First-principles data

rigid-ion Morse (force field) predicts that CuAlSn2O6 (space group R3) (4 GPa) has a lowest q = 0 optical phonon frequency ν_opt (minus sign if imaginary) of 92.99 cm-1.
vdW-DF-cx gives PtS2Cl2 (space group C2/m) (+0.8% uniaxial strain parallel to [010]) a lowest q = 0 optical phonon frequency ν_opt (minus sign if imaginary) of 105.6 cm-1.